Q: What does detailed balance with unit sticking on optB88-vdW//rev-vdW-DF2 give for Al(EtCp)Cl2 adsorbed on Al/Ni-terminated NiAl(110) (remark: the same calculation in rev-vdW-DF2 missed its lab check on binding energies)?
A: The log10 of the desorption rate constant in s⁻¹ (200 °C) is -1.7, the log10 of the desorption rate constant in s⁻¹ (300 °C) is 1.6 and the log10 of the desorption rate constant in s⁻¹ (400 °C) is 3.9.

Q: What does detailed balance with unit sticking on rev-vdW-DF2 give for SiH3OCH(CH2N(CH3)2)(CH3) adsorbed on Si-terminated NiSi2(111) (remark: this method missed its lab check on binding energies; some starts fell apart, so it may be short-lived)?
A: The log10 of the desorption rate constant in s⁻¹ (200 °C) is 9.5, the log10 of the desorption rate constant in s⁻¹ (300 °C) is 10.9 and the log10 of the desorption rate constant in s⁻¹ (400 °C) is 11.9.

Task: estimate the detailed balance with unit sticking on optB88-vdW//rev-vdW-DF2 result for the cyclo[CH(SiCl₃)CHCHCHCH] ring on Ni-terminated Ni₂Si(100), δ phase, axes ordered b < a < c (remark: the same calculation in rev-vdW-DF2 missed its lab check on binding energies).
Answer: log10 of the desorption rate constant in s⁻¹ (200 °C) -3.8, log10 of the desorption rate constant in s⁻¹ (300 °C) 0.2 and log10 of the desorption rate constant in s⁻¹ (400 °C) 2.9

Task: estimate the detailed balance with unit sticking on r²SCAN+rVV10//rev-vdW-DF2 result for RhF₅ adsorbed on the Al/Rh-terminated RhAl(110) surface (remark: the same calculation in rev-vdW-DF2 missed its lab check on binding energies).
Answer: log10 of the desorption rate constant in s⁻¹ (200 °C) -66.5, log10 of the desorption rate constant in s⁻¹ (300 °C) -52.0 and log10 of the desorption rate constant in s⁻¹ (400 °C) -41.9